{"compound": "Y4ScMg3", "space_group": "P4/mmm", "method": "r2SCAN meta-GGA", "volumetric mass density [g/cm3]": 3.49, "energy relative to competing phases [meV/atom]": 31, "total density of states (TDOS) at E_F [per eV per atom]": 1.38}
{"compound": "Mg2Ga2TeS4", "space_group": "P-3m1", "method": "rev-vdW-DF2", "volumetric mass density [g/cm3]": 3.66, "energy relative to competing phases [meV/atom]": 112, "total density of states (TDOS) at E_F [per eV per atom]": 0.13}
{"compound": "Sc7NCl12", "space_group": "R-3", "method": "r2SCAN meta-GGA", "volumetric mass density [g/cm3]": 2.94, "energy relative to competing phases [meV/atom]": 0, "cohesive energy E_c [eV atom⁻¹]": 4.66, "total density of states (TDOS) at E_F [per eV per atom]": 0.16}
{"compound": "La2Ni3Ge", "space_group": "P-6m2", "method": "r2SCAN meta-GGA", "volumetric mass density [g/cm3]": 7.24, "energy relative to competing phases [meV/atom]": 30, "cohesive energy E_c [eV atom⁻¹]": 4.77, "total density of states (TDOS) at E_F [per eV per atom]": 0.50}
{"compound": "CaLaCrTiO6", "space_group": "Pc", "method": "r2SCAN meta-GGA", "volumetric mass density [g/cm3]": 5.43, "energy relative to competing phases [meV/atom]": 0, "cohesive energy E_c [eV atom⁻¹]": 6.43}
{"compound": "Zr5InPb3", "space_group": "P6_3/mcm", "method": "r2SCAN meta-GGA", "volumetric mass density [g/cm3]": 9.59, "energy relative to competing phases [meV/atom]": -17, "cohesive energy E_c [eV atom⁻¹]": 4.77, "total density of states (TDOS) at E_F [per eV per atom]": 0.58}
{"compound": "Sb3Se2", "space_group": "C2/m", "method": "r²SCAN+rVV10", "volumetric mass density [g/cm3]": 6.22, "energy relative to competing phases [meV/atom]": 64, "cohesive energy E_c [eV atom⁻¹]": 2.89, "total density of states (TDOS) at E_F [per eV per atom]": 0.34}
{"compound": "Tm2Mn2O7", "space_group": "Fd-3m", "method": "r2SCAN meta-GGA", "volumetric mass density [g/cm3]": 7.91, "energy relative to competing phases [meV/atom]": -63}
{"compound": "NiHf2N2", "space_group": "P-3m1", "method": "r2SCAN meta-GGA", "volumetric mass density [g/cm3]": 10.33, "energy relative to competing phases [meV/atom]": 532, "cohesive energy E_c [eV atom⁻¹]": 6.42, "total density of states (TDOS) at E_F [per eV per atom]": 0.32}
{"compound": "GaTe", "space_group": "R3m", "measured": "GaTe (monoclinic, C2/m): density = 5.44 g/cm³", "method": "vdW-DF3-opt2", "volumetric mass density [g/cm3]": 5.37, "energy relative to competing phases [meV/atom]": 7}
{"compound": "SO2F2", "space_group": "P4_12_12", "method": "r²SCAN+rVV10", "volumetric mass density [g/cm3]": 2.40, "energy relative to competing phases [meV/atom]": -81, "cohesive energy E_c [eV atom⁻¹]": 3.74}
{"compound": "Ru4Rh5", "space_group": "R-3m", "method": "r2SCAN meta-GGA", "volumetric mass density [g/cm3]": 12.44, "energy relative to competing phases [meV/atom]": 10, "cohesive energy E_c [eV atom⁻¹]": 5.82, "total density of states (TDOS) at E_F [per eV per atom]": 1.02}
{"compound": "trigonal SrGe2", "method": "rev-vdW-DF2", "volumetric mass density [g/cm3]": 5.08, "energy relative to competing phases [meV/atom]": -44, "total density of states (TDOS) at E_F [per eV per atom]": 0.12}
{"compound": "ZnGeAsP", "space_group": "I2_12_12_1", "method": "r²SCAN+rVV10", "volumetric mass density [g/cm3]": 4.84, "energy relative to competing phases [meV/atom]": 7, "cohesive energy E_c [eV atom⁻¹]": 3.33}
{"compound": "pyrochlore Y2Hf2O7", "space_group": "Fd-3m", "method": "r2SCAN meta-GGA", "volumetric mass density [g/cm3]": 7.51, "energy relative to competing phases [meV/atom]": 34, "cohesive energy E_c [eV atom⁻¹]": 7.55}
{"compound": "Tb3Dy2Te6", "space_group": "C2/m", "method": "r²SCAN+rVV10", "volumetric mass density [g/cm3]": 7.66, "energy relative to competing phases [meV/atom]": 0, "total density of states (TDOS) at E_F [per eV per atom]": 0.42}
{"compound": "MgMnSiO4", "space_group": "Pnma", "method": "r²SCAN+rVV10", "volumetric mass density [g/cm3]": 3.73, "energy relative to competing phases [meV/atom]": -2, "cohesive energy E_c [eV atom⁻¹]": 5.86}
{"compound": "Ca4MgSn3", "space_group": "I4/mcm", "method": "r²SCAN+rVV10", "volumetric mass density [g/cm3]": 3.77, "energy relative to competing phases [meV/atom]": 48, "cohesive energy E_c [eV atom⁻¹]": 3.32, "total density of states (TDOS) at E_F [per eV per atom]": 0.18}
{"compound": "Ba2Sn2Bi", "space_group": "P4/mbm", "method": "r²SCAN+rVV10", "volumetric mass density [g/cm3]": 6.53, "energy relative to competing phases [meV/atom]": 100, "cohesive energy E_c [eV atom⁻¹]": 3.56, "total density of states (TDOS) at E_F [per eV per atom]": 0.39}
{"compound": "monoclinic AlNbO4", "space_group": "C2/m", "method": "r2SCAN meta-GGA", "volumetric mass density [g/cm3]": 4.33, "energy relative to competing phases [meV/atom]": -27, "cohesive energy E_c [eV atom⁻¹]": 6.66}
{"compound": "Y4P3", "space_group": "R-3m", "method": "r2SCAN meta-GGA", "volumetric mass density [g/cm3]": 4.23, "energy relative to competing phases [meV/atom]": 26, "cohesive energy E_c [eV atom⁻¹]": 5.40, "total density of states (TDOS) at E_F [per eV per atom]": 0.30}
{"compound": "Ni2Ir", "space_group": "Cmcm", "method": "r2SCAN meta-GGA", "volumetric mass density [g/cm3]": 14.39, "energy relative to competing phases [meV/atom]": 46, "cohesive energy E_c [eV atom⁻¹]": 5.42, "total density of states (TDOS) at E_F [per eV per atom]": 1.27}
{"compound": "Mg2ZnSe2S", "space_group": "Cmc2_1", "method": "r²SCAN+rVV10", "volumetric mass density [g/cm3]": 3.56, "energy relative to competing phases [meV/atom]": 46, "cohesive energy E_c [eV atom⁻¹]": 3.59}
{"compound": "chalcopyrite CdSnSb2", "method": "r²SCAN+rVV10", "volumetric mass density [g/cm3]": 5.73, "energy relative to competing phases [meV/atom]": -5, "cohesive energy E_c [eV atom⁻¹]": 2.65, "total density of states (TDOS) at E_F [per eV per atom]": 0.00}
{"compound": "Ti3SiO8", "space_group": "I-42m", "method": "r2SCAN meta-GGA", "volumetric mass density [g/cm3]": 4.48, "energy relative to competing phases [meV/atom]": 133, "cohesive energy E_c [eV atom⁻¹]": 6.57}
{"compound": "Fe5Al6", "space_group": "Immm", "method": "r2SCAN meta-GGA", "volumetric mass density [g/cm3]": 5.03, "energy relative to competing phases [meV/atom]": 48, "cohesive energy E_c [eV atom⁻¹]": 4.29, "total density of states (TDOS) at E_F [per eV per atom]": 0.40}
{"compound": "Ho3Ni6Ga2", "space_group": "Im-3m", "method": "r2SCAN meta-GGA", "volumetric mass density [g/cm3]": 9.64, "energy relative to competing phases [meV/atom]": -19, "total density of states (TDOS) at E_F [per eV per atom]": 0.61}
{"compound": "Tl5PbBi2", "space_group": "Pbam", "method": "r²SCAN+rVV10", "volumetric mass density [g/cm3]": 11.25, "energy relative to competing phases [meV/atom]": 6, "cohesive energy E_c [eV atom⁻¹]": 2.50, "total density of states (TDOS) at E_F [per eV per atom]": 0.33}
{"compound": "Pd6Cu7", "space_group": "P6_3/mmc", "method": "r2SCAN meta-GGA", "volumetric mass density [g/cm3]": 10.58, "energy relative to competing phases [meV/atom]": 29, "cohesive energy E_c [eV atom⁻¹]": 4.08, "total density of states (TDOS) at E_F [per eV per atom]": 0.33}
{"compound": "NbSiO4", "space_group": "I4_1/amd", "method": "r2SCAN meta-GGA", "volumetric mass density [g/cm3]": 4.80, "energy relative to competing phases [meV/atom]": 101, "cohesive energy E_c [eV atom⁻¹]": 6.55}
{"compound": "ScZr6N8", "space_group": "Fm-3m", "method": "r2SCAN meta-GGA", "volumetric mass density [g/cm3]": 6.25, "energy relative to competing phases [meV/atom]": 28, "cohesive energy E_c [eV atom⁻¹]": 7.00, "total density of states (TDOS) at E_F [per eV per atom]": 0.16}
{"compound": "SrCuSn2", "space_group": "Cmcm", "method": "r2SCAN meta-GGA", "volumetric mass density [g/cm3]": 6.33, "energy relative to competing phases [meV/atom]": -6, "cohesive energy E_c [eV atom⁻¹]": 3.50, "total density of states (TDOS) at E_F [per eV per atom]": 0.33}